1. GeSi7 [R-3m]: r2SCAN calculated band gap 0.00 eV